Simulation summary

At the WC level, Ag3Pd in P-6m2, hexagonal shows a density of states within about 0.2 eV of the Fermi level of 0.361 states/eV per atom and a mean Fermi velocity of 8.714 10⁵ m/s.
According to DFT-LDA, a freestanding sheet of FeI2 has a density of states within about 0.2 eV of the Fermi level of 1.303 states/eV per atom, a spin polarisation near the Fermi level of -94.47 % and a largest spin moment on one atom of 3.229 μB.
According to DFT (PBE), OsSi in Pm-3m, cubic (remark: doubtful) has a density of states within about 0.2 eV of the Fermi level of 0.152 states/eV per atom.
According to r2SCAN meta-GGA, Cu3Au-type TiZn3 has a density of states within about 0.2 eV of the Fermi level of 0.748 states/eV per atom, a mean Fermi velocity of 3.746 10⁵ m/s, a shear modulus (Hill average) of 46.21 GPa, a Young's modulus (Hill average) of 122.0 GPa, an elastic constant C11 of 136.9 GPa and an elastic constant C12 of 101.0 GPa.
At the DFT (PBEsol) level, AsBInN in R3m, rhombohedral shows a density of states within about 0.2 eV of the Fermi level of 0.040 states/eV per atom.
At the DFT-LDA level, Ru2NiCo in R-3m shows a density of states within about 0.2 eV of the Fermi level of 1.343 states/eV per atom, a mean Fermi velocity of 3.367 10⁵ m/s, a spin polarisation near the Fermi level of 2.33 % and a largest spin moment on one atom of 0.728 μB.
At the SCAN level, GeSi4Sn3 in Cm, monoclinic (biaxially strained by -4.5% in the (001) plane, cell otherwise fixed) shows a density of states within about 0.2 eV of the Fermi level of 0.161 states/eV per atom.
At the PBE+D3(BJ) level, SeSnTe in P-3m1, trigonal (constrained to the WSeTe lattice) shows a density of states within about 0.2 eV of the Fermi level of 0.563 states/eV per atom.